Computed values

- InGaZnO4 with an amorphous structure, In atom (bonded to 4 O; to 5 O without the defect; 2.59 Å from the defect) at an O vacancy (charge 0; the missing O was bonded to 2 In and 2 Ga; nearest metals In at 1.6 Å, Ga at 2.0 Å, Ga at 2.4 Å, In at 2.6 Å and Zn at 2.9 Å): HSE06 on r2SCAN geometries (remark: such values missed their lab check, which had only other elements; a learned potential made the glass) QCC C_Q for In-115 143 MHz